Calculated properties

compound & space group & method & remark & mixing energy relative to NaScAg$_{2}$Cl$_{6}$ and NaScCu$_{2}$Cl$_{6}$ in the R3 structure [meV/atom] \\
\hline
NaScCuAgCl$_{6}$ & No. 146 & HSE06 & doubtful: the cell and its end members may not have kept one structure & 7.674 \\